Computed values

When the band of the rock of CH3 bonded to C (the highest in wavenumber of 4 such; one mode per cell) at the reacting site before the step O-AlMe(OiPr)* + H2O → O-Al(OH)(OiPr)* + CH4 (earlier: AlMe2(OiPr) monomer binds at O-H and loses Me as CH4) on amorphous InGaZnO4 surface carrying 6.9 × 10¹⁴ OH/cm² (cell area 1.2 nm²) is calculated with r²SCAN+rVV10 (remark: such values missed their lab check in r2SCAN+rVV10; one small patch, and a learned potential made the glass), the harmonic wavenumber is 1198 cm-1 and the harmonic wavenumber with D in place of H is 1022 cm-1.
When an O dopant on an As site neighboring the H interstitial in zincblende AsGa (charge +2, Cs symmetry, local vibrational mode: the 3rd highest of 5, a bend or wag of H across its bond to O) is calculated with PBEsol at r²SCAN's lattice, the harmonic wavenumber (64-site cell, one k-point) is 534 cm-1.
We ran rev-vdW-DF2 on the band of the O-H stretch of hydrogen-bonded OH bonded to Mo (one mode per cell) at the reacting site before the step O-MoCl3(OH)* + H2O → O-MoCl2(OH)2* + HCl (earlier: MoCl5 binds at O-H and loses Cl as HCl, then H2O replaces the grafted group's Cl with OH, releasing HCl) on hydroxylated (101) face of α-cristobalite SiO2 with 4.9 OH nm⁻² present as single silanols (cell area 1.6 nm²) (remark: such values missed their lab check in r2SCAN+rVV10) and found that its harmonic wavenumber is 2956 cm-1.
We ran GGA-PBEsol on the band of the bend of NH bonded to three Al (the 2nd highest in wavenumber of 3 such; one mode per cell) at the reacting site after the step N-H* + N-Hf(NH2)3* → (N)2Hf(NH2)2* + NH3 (earlier: HfCl4 binds at N-H and loses Cl as HCl, then NH3 replaces the grafted group's Cl with NH2, releasing HCl (three times)) on AlN(10-10) fully covered with Al–NH2 and N–H groups (one adsorbate per top-layer Al or N) (cell area 0.9 nm²) (remark: the product may have lower forms) and found that its harmonic wavenumber is 991 cm-1.
When a Sc dopant on a Hf site neighboring a Si dopant on a Hf site in m-HfO2 (charge -2, C1 symmetry, local vibrational mode: the 2nd highest of 2, mainly a stretch of O-Si) is calculated with RPBE at r²SCAN's lattice (remark: its lab check passed, but had no case like this; may lie within the host's longitudinal optical band), the harmonic wavenumber is 795 cm-1.
We ran r²SCAN on C on P's site next to a vacancy of P in zinc-blende InP (space group F-43m) (charge +2, Cs symmetry, local vibrational mode: the highest of 3, mainly a stretch of In-C) and found that its harmonic wavenumber is 582 cm-1, its harmonic wavenumber (64-site cell, one k-point) is 586 cm-1 and its harmonic wavenumber (¹³C in place of ¹²C at the defect's C) is 560 cm-1.
When the band of the Ga-O stretch of OH bonded to Ga (mixed with the antisymmetric Ga-N stretch of NH bonded to three Ga; 6 modes per cell) on GaN(10-10) fully covered with Ga–OH and N–H groups (one adsorbate per top-layer Ga or N) (cell area 1.0 nm²) is calculated with rev-vdW-DF2, the harmonic wavenumber (intensity-weighted mean) is 616 cm-1.
When interstitial B in BN (space group F-43m) (charge -1, Cs but nearly C2v symmetry, local vibrational mode: the 3rd highest of 3) is calculated with RPBE at r²SCAN's lattice, the harmonic wavenumber is 1486 cm-1.